Co(iPr-amd)2/SiH2Cl2 thermal ALD of CoSi on Co/Si-terminated CoSi(100), doses: 10 Pa for 2 s then 100 Pa for 10 s, with 5 s purges, iPr-amd: N,N'-diisopropylacetamidinate | a mean-field microkinetic model on optB88-vdW//rev-vdW-DF2 (worse than guessing on published processes) (remark: this model missed its lab check; growth from the precursor alone may be false; the precursor already loosens a ligand as it lands; the model has no sink for the precursor's carbon, so any that stays limits growth; some by-products' volatility is assumed; no growth of CoSi, with solid Si3N4 favoured; that may be false, as this functional puts deposition too far uphill) | net growth per cycle of cobalt at a deposition temperature of 100 °C 0.00 atoms/nm² | net growth per cycle of silicon at a deposition temperature of 100 °C 0.0090 atoms/nm² | net growth per cycle of cobalt at a deposition temperature of 200 °C 0.0092 atoms/nm² | net growth per cycle of silicon at a deposition temperature of 200 °C 0.018 atoms/nm²